Calculated properties

| compound | symmetry | case | method | remark | result |
|---|---|---|---|---|---|
| β-Ga2O3 | C2/m | substitutional tin impurity at the gallium site complexed with a substitutional beryllium impurity at the gallium site, charge +1, spin 1/2, on the Ga site with 4 O at a mean 1.84 Å and the Ga site with 6 O at a mean 2.00 Å, about Cs symmetry, nucleus: Be with 3 O at 1.59 to 1.67 Å, part of the defect, 1.95 Å from the atom with the most spin | DFT-HSE06 | - | ⁹Be isotropic hyperfine interaction constant a 2.33 MHz; dipolar hyperfine coupling constant T of ⁹Be (A∥ = a_iso + 2T) -1.07 MHz; beryllium-9 nuclear quadrupole coupling constant (NQCC) 1.24 MHz; EFG asymmetry (Vxx − Vyy)/Vzz 0.44; Voronoi atomic spin population ρ -0.006 electrons; s-projected spin magnetization within the atom's PAW sphere -0.002 electrons |
| reaction AlH3(N(CH3)3)* → AlH3* + N(CH3)3* on Al-terminated θ-CuAl2(001) precovered with 21.9 Cu per nm² | - | surface cell area 1.46 nm² | harmonic transition-state theory on RPBE//rev-vdW-DF2 | the surface itself rearranges; the layer rearranges into a lower form than its reference; an adsorbed state may be short-lived; it may split as it lands; the layer has a lower arrangement that the search missed; counts from the reactant's rearranged layer; the layer is metastable; may be too fast, as any rise to the separated fragments isn't counted | log10(kf/s⁻¹) at 200 °C 5.8; log10(kf/s⁻¹) at 300 °C 7.1; log10(kf/s⁻¹) at 400 °C 8.0 |